First-principles data

| Crystal | Symmetry | Method | Result |
|---|---|---|---|
| HfS8V4 | No. 194 | r²SCAN | energy offset ΔE to the next same-spin valence band 0.00 eV |
| BCu5Pt2 | No. 55 | r²SCAN | heat of formation -0.07 eV atom⁻¹ |
| BPdRh | No. 43 | r²SCAN | C11 340 GPa; C12 168 GPa; C13 231 GPa; C22 370 GPa; C23 147 GPa; C33 333 GPa |
| Bi2Eu | No. 141 | r²SCAN+rVV10 | maximum spin moment within an atomic sphere 6.86 μ_B; min E(other magnetic orders) − min E(altermagnetic orders) -2.7 meV per magnetic atom |
| Mo3NbTa4 | No. 47 | r²SCAN | product of resistivity and electron mean free path along the least favourable axis 8.95 ×10⁻¹⁶ Ω m² |
| KTlRhF6 | P312 | r²SCAN shifted to the HSE06 gap | ordinary refractive index at 589 nm 0.04; refractive index along the c axis at 589 nm 1.62 |
| HfTa2Pd9 | I4/mmm | r²SCAN | spectral reflectance R(λ) at 450 nm 55 %; spectral reflectance R(λ) at 550 nm 51 %; spectral reflectance R(λ) at 633 nm 51 %; spectral reflectance R(λ) at 650 nm 50 % |
| C18H20Cu2I2N2O4S2 | No. 2 | r²SCAN+rVV10 | C24 19.8 GPa; C25 3.2 GPa; C26 6.0 GPa; C34 7.4 GPa; C35 0.3 GPa; C36 0.1 GPa |